{"compound": "K₂Ni₃S₄", "space_group": "Fddd, No. 70", "system": "(010) surface, film 5.0 angstroms in thickness", "method": "HSE", "IP [eV]": 4.2}